{"compound": "ZrTeHI", "space_group": "R3m", "method": "r²SCAN+D3(BJ)", "E_form [eV/atom]": -1.06}
{"compound": "Ir4Pt4CuNi5", "space_group": "P-1", "method": "DFT (PBEsol)", "E_form [eV/atom]": 0.02}
{"compound": "VZn3Pt5", "space_group": "Imm2, No. 44", "method": "MS-B86bl", "remark": "doubtful: it includes the strain energy of another functional's geometry", "E_form [eV/atom]": -0.42}
{"compound": "RhAuIn4", "space_group": "P4/mmm, No. 123", "method": "BEEF-vdW", "remark": "doubtful: it includes the strain energy of another functional's geometry", "E_form [eV/atom]": -0.20}
{"compound": "Mg4CoRh3Si2", "space_group": "Amm2", "method": "MACE-MPA-0 (machine-learned potential)", "E_form [eV/atom]": -0.54}
{"compound": "ordered Hg0.25Zn0.75S0.25Te0.75", "space_group": "Amm2, No. 38", "method": "DFT (r2SCAN)", "E_form [eV/atom]": -0.51}
{"compound": "K2AgVCl6", "space_group": "P-3m1, No. 164", "method": "DFT (PBEsol)", "E_form [eV/atom]": -1.41}
{"compound": "CuSn2", "space_group": "Pnma, No. 62", "method": "PET-OMAD-S (machine-learned potential)", "E_form [eV/atom]": -0.01}
{"compound": "La12AgAu2Zn6Al3", "space_group": "C2, No. 5", "method": "r²SCAN+SOC", "remark": "doubtful: it includes the strain energy of another functional's geometry", "E_form [eV/atom]": -0.43}
{"compound": "Ca5Mg4Al", "space_group": "P4/mmm, No. 123", "method": "DFT (LDA)", "remark": "doubtful: it includes the strain energy of another functional's geometry", "E_form [eV/atom]": -0.11}
{"compound": "Na3Ca2TaO6", "space_group": "Fddd, No. 70", "method": "DFT (PBEsol)", "E_form [eV/atom]": -2.59}
{"compound": "Au3GaSn", "space_group": "P2_1/m, No. 11", "method": "DFT (r2SCAN)", "E_form [eV/atom]": -0.10}
{"compound": "NbSn2Se5S", "space_group": "Cm, No. 8", "method": "r²SCAN-L", "remark": "doubtful: it includes the strain energy of another functional's geometry", "E_form [eV/atom]": -0.56}
{"compound": "ordered BaY2Se1.5S1.5", "space_group": "C2/m, No. 12", "method": "SevenNet-l3i5 (machine-learned potential)", "E_form [eV/atom]": -1.92}
{"compound": "Rb2MgFeH6", "space_group": "P-3m1", "method": "DFT (r2SCAN)", "E_form [eV/atom]": -0.29}
{"compound": "CaMg2CdTe4", "space_group": "I4/mmm, No. 139", "method": "DFT (PBEsol)", "E_form [eV/atom]": -0.85}